{"compound": "HfO2(001) (monoclinic, fluorinated, bridging F: 7.6 nm⁻²)", "system": "surface O atom (bonded to 2 Hf, and to Hf of the adsorbate; 0.2 Å below the adsorbate-free surface's top heavy atom) beside intact adsorbed Hf(NMe2)4, coverage 0.95 per nm²", "method": "r2SCAN+rVV10", "remark": "one of several forms of this termination; the surface is metastable, as it has a lower form", "shortest bond length O-Hf [Å]": 2.03, "longest bond length O-Hf [Å]": 2.07, "bond length O-Hf (to the adsorbate) [Å]": 2.16}